NaLiSn2Br6 [R3], Al substituting for Sn (site 1 of 2), 1 in 6; PBEsol+D3; M_tot per cell 1 μ_B; highest spin moment of any atom 0.606 μ_B
RhPdNiAl [F-43m, cubic], neutral antisite Pd on the Al sublattice (PdAl), 32-atom cell; r²SCAN (remark: doubtful); M_tot per cell 10.51 μ_B
Al4CO4 [Cmc21], Mo substituting for Al (site 1 of 3), 1 in 24; vdW-DF-C09; M_tot per cell 1 μ_B; highest spin moment of any atom 0.691 μ_B
Rh2O3(II)-type Al2O3, Pb at the Al position (PbAl), 1 in 16; PBEsol+D3(BJ); M_tot per cell 0.926 μ_B; highest spin moment of any atom 0.255 μ_B
Ga2Te5 [I4/m, tetragonal], vanadium at the Te position (3-fold site), 1 in 20; r²SCAN (remark: doubtful: the cell isn't fully relaxed); M_tot per cell 3 μ_B; highest spin moment of any atom 2.478 μ_B
Ti2SnPtS8 [P3m1, trigonal], neutral vacancy on the Ti sublattice (VTi) (site 1 of 2), 36-atom cell; DFT-LDA (remark: doubtful: the moment doesn't fit the electron count, so bands are partly filled on this k-mesh); M_tot per cell 0.623 μ_B; highest spin moment of any atom 0.064 μ_B
FrCoF3 [P63/mmc, hexagonal], Fe at the Co position (FeCo), 1 in 6; r²SCAN+rVV10; M_tot per cell 19 μ_B
Ca2Ga2O5 [Ima2], Cd substituting for Ga (4-fold site), 12.5% Cd; r²SCAN (remark: doubtful: the moment doesn't fit the electron count, so bands are partly filled on this k-mesh); M_tot per cell 0.778 μ_B; highest spin moment of any atom 0.143 μ_B
Mg2CdHgTe4 [I-4], As substituting for Te, 1 in 16; r²SCAN (remark: doubtful); M_tot per cell 0.301 μ_B; highest spin moment of any atom 0.071 μ_B
γ-Mg2GeO4, P at the O position (PO), 1 in 32; PBEsol+SOC; M_tot per cell 0.999 μ_B; highest spin moment of any atom 0.343 μ_B; largest magnitude of the atomic orbital moment μ_L 0.107 μ_B
TeO3 [R-3c], Be substituting for Te, 1 in 8; TM; M_tot per cell 4 μ_B; highest spin moment of any atom 0.503 μ_B
ZrS3 [P21/m, monoclinic], Mn at the S position (MnS) (site 1 of 3), 1 in 24; HSEsol (remark: doubtful); M_tot per cell 5 μ_B